Computed values

r2SCAN predicts that V_O with added S near the a-HfO$_2$/a-SiO$_2$ interface (0.3 Å into the a-HfO$_2$ from interface 1) (remark: one site in one model; a lower structure may be missing; includes a wider rearrangement of the stack; not checked against measurements) has a binding energy E$_b$ referenced to an isolated S atom, positive for a bound state, with the defect charge unchanged at +2 of 1.87 eV.
HSE06 gives V_O with added S near the a-La$_2$O$_3$/a-SiO$_2$ interface (0.5 Å into the a-La$_2$O$_3$ from interface 1) (remark: one site in one model; includes a wider rearrangement of the stack; its depth differs with its charge; not checked against measurements) a S binding energy with E$_F$ at the conduction band edge of a-La$_2$O$_3$ (free-atom reference, positive = bound) of 6.44 eV.